Computed values

Formula & Symmetry & Case & Theory & Distance from Mn to its nearest atom (in the bulk, charge +1) [Å] & Löwdin charge of Mn (in the bulk, charge +1) [e] & Hirshfeld moment of Mn (in the bulk, charge +1) [μB] \\
\hline
Si & Fd$\bar{3}$m & interstitial manganese atom at a 90° Shockley partial dislocation, Burgers vector 1/6⟨112⟩, line along ⟨110⟩, glide plane (111), core structure: glide set, with the single-period reconstruction, one defect per 15.4 Å of line & DFT (r2SCAN) & 2.42 & 0.80 & 3.27 \\